DFT results

Formula; Space group; Case; Theory; Remark; Result
monoclinic HfO2(-111) after chlorination, with terminal and bridging Cl densities of 2.3 and 6.9 per nm²; -; recoil ejection of HfCl3 from the surface, E_kick = 17.21 eV away from the surface along its normal, on HfCl3 as a whole incl. bridging ligands, single run, 4 Hf-O and 5 Cl-Hf anchoring bonds, Hf 2.16 Å below the topmost atom, 1.31 nm² cell, 0 K; r2SCAN molecular dynamics; may be off, as the trajectory didn't conserve energy well; "magnetic moment summed over the atomic spheres of the HfCl3 at 160.53 fs 0.00 μB; magnetic moment summed over the atomic spheres of the HfCl3 at 199.53 fs 0.00 μB; magnetic moment summed over the atomic spheres of the HfCl3 at 238.53 fs 0.00 μB; magnetic moment summed over the atomic spheres of the HfCl3 at 280.53 fs 0.00 μB; magnetic moment summed over the atomic spheres of the HfCl3 at 325.53 fs 0.00 μB; magnetic moment summed over the atomic spheres of the HfCl3 at 370.52 fs 0.15 μB"
In-Zn-O in the amorphous phase (In:Zn at. ratio 1:3); -; "Zn atom (bonded to 4 O; 3.81 Å from the defect) at an O vacancy (charge 0; the missing O was bonded to 1 In and 3 Zn; nearest metals Zn at 1.5 Å, Zn at 1.5 Å, In at 2.1 Å, Zn at 2.5 Å and Zn at 3.0 Å)"; LAK on r2SCAN geometries; "such values missed their lab check; a learned potential made the glass; it may ionize in a larger cell"; C_Q (e²qQ/h) of ⁶⁷Zn -22.7 MHz
Ga replacing Si near the amorphous SiO2/amorphous InGaZnO4 interface (structural model 2); -; 0.6 Å into the amorphous SiO2 from interface 1, at a site bonded to 4 O, Fermi level at the VBM of amorphous InGaZnO4, against α-Ga and Si; DFT-HSE06; "one site in one model; a hybrid's energy for a metal is a doubtful reference; not checked against measurements"; "E_form(q = 0) 5.06 eV; E_form(q = -1) 5.97 eV"
alpha-quartz GeO2; P3121; F on O's site next to Si on Ge's site, charge 0, spin 1/2, about C1 symmetry, nucleus: O with 1 Si at 1.62 Å and 1 Ge at 1.75 Å, 3.49 Å from the atom with the most spin; DFT-HSE06; this charge is never the stable one; p-orbital spin population in the atom's PAW sphere 0.002 electrons